First-principles data

polar o-HfO2 (110) (bulk Pmn2_1, free-standing slab, 4 cation layers), indexed with a = 3.4 Å, b = 5.1 Å, c = 3.8 Å, no adsorbates / r2SCAN+rVV10 (remark: not checked against measurements) / ratio of mid-film to bulk polar displacement along the bulk polar direction 102 % / abs. IP polar displacement, cations vs. anions, film center 0.322 angstrom / absolute out-of-plane polar displacement of the cations with respect to the anions at mid-film 0.000 angstrom
a free-standing (010) film of 6 cation layers cut from polar orthorhombic (Pca21) Hf0.5Zr0.5O2, polar axis c, Hf and Zr in alternate planes, 1×2 cell, bare / r2SCAN+rVV10 (remark: not checked against measurements; it may have no barrier to the lower form; only metastable) / ratio of mid-film to bulk polar displacement along the bulk polar direction 110 % / abs. IP polar displacement, cations vs. anions, film center 0.316 angstrom / absolute out-of-plane polar displacement of the cations with respect to the anions at mid-film 0.000 angstrom
Pca2_1 ZrO2 (011) slab in vacuum (8 cation layers), polarization along c, NH3 adsorbed on both sides, 3 per side per 38 Å² surface cell / r2SCAN+rVV10 (remark: not checked against measurements; it may have no barrier to the lower form; only metastable) / ratio of mid-film to bulk polar displacement along the bulk polar direction 65 % / abs. IP polar displacement, cations vs. anions, film center 0.201 angstrom / cation off-centering with respect to the anion sublattice in the middle of the film, toward the positive face 0.066 angstrom